Computed values

formula & space group & system & functional & remark & result \\
\hline
BaS$_2$ (barium disulfide) & C2/c, no. 15 & neutral Ba vacancy defect, 24-atom supercell & PBE+D4 & - & total spin moment per cell 1.998 μ_B; maximum local spin moment 0.120 μ_B \\
Si$_5$GeN$_8$ & Pm, no. 6 & neutral Si vacancy defect (site 5 of 5), 28-atom supercell & r²SCAN & - & total spin moment per cell 4 μ_B; maximum local spin moment 0.730 μ_B \\
Hf$_9$Si$_9$C$_{16}$P$_2$ & R3m, no. 160 & pair in the far arrangement & DFT-LDA & doubtful & total spin moment per cell 0.111 μ_B; maximum local spin moment 0.009 μ_B \\
TiSiO$_4$ (titanium orthosilicate) & I$\bar{4}$, no. 82 & neutral Ti vacancy defect, 24-atom supercell & GGA-PBE & - & total spin moment per cell 4 μ_B; maximum local spin moment 0.637 μ_B \\
M-YTaO4 & C2/c & Ca substituting for Y, 1 in 4 & r2SCAN+rVV10 & - & total spin moment per cell 0.935 μ_B; maximum local spin moment 0.120 μ_B \\
ScInAl$_2$N$_4$ & I$\bar{4}$, no. 82 & Pb-for-In substitution, biaxial ε$_∥$ = -1% on (001), doping level 1/4 & GGA-PBE & doubtful & total spin moment per cell 0.054 μ_B; maximum local spin moment 0.010 μ_B \\
Ba$_2$HfZrO$_6$ & P4/mmm, no. 123 & K-for-Ba substitution, 25% K doping & revPBE & doubtful: the moment doesn't fit the electron count, so bands are partly filled on this k-mesh & total spin moment per cell 0.671 μ_B; maximum local spin moment 0.062 μ_B \\
B1 lithium fluoride & - & neutral Li vacancy defect, 32-atom supercell & DFT-LDA & - & total spin moment per cell 1 μ_B; maximum local spin moment 0.064 μ_B \\
ScAlN$_2$ & C2/m, no. 12 & Cd-for-Al substitution, +1% biaxial strain in the (11$\bar{2}$0) plane (cubic {110}), 11.1% Cd substitution & optB86b-vdW & doubtful & total spin moment per cell 0.332 μ_B; maximum local spin moment 0.066 μ_B \\
B1 strontium sulfide & - & Cl-for-S substitution, 1 out of 16 & PBEsol+D3(BJ) & doubtful & total spin moment per cell 0.180 μ_B; maximum local spin moment 0.004 μ_B \\
arsenopyrite iron arsenic sulfide & - & neutral Fe antisite on the S site, 36-atom supercell & GGA-PBEsol & doubtful & total spin moment per cell 2 μ_B \\
6H-zinc sulfide & - & neutral Zn vacancy defect (site 3 of 3), 36-atom supercell & DFT-LDA & doubtful & total spin moment per cell 0.112 μ_B; maximum local spin moment 0.017 μ_B \\
LiPt$_2$S$_3$ & R$\bar{3}$m, no. 166 & Co-for-Pt substitution (4-fold site), 25% Co doping & GGA-PBE & - & total spin moment per cell 1 μ_B; maximum local spin moment 0.952 μ_B \\
SiGeC2 & P-4m2 & N substituting for C (next to 4 Si), 1 in 16 & r²SCAN & doubtful & total spin moment per cell 0.109 μ_B; maximum local spin moment 0.004 μ_B \\
AlSb & F-43m & neutral Al vacancy, 32-atom cell & DFT-LDA & doubtful: the moment doesn't fit the electron count, so bands are partly filled on this k-mesh & total spin moment per cell 1.8 μ_B; maximum local spin moment 0.265 μ_B \\
Li$_2$O (lithium oxide) & Fm$\bar{3}$m, no. 225 & Zn-for-Li substitution, 1 out of 16 & GGA-PBE & doubtful: the moment doesn't fit the electron count, so bands are partly filled on this k-mesh & total spin moment per cell 0.531 μ_B; maximum local spin moment 0.105 μ_B \\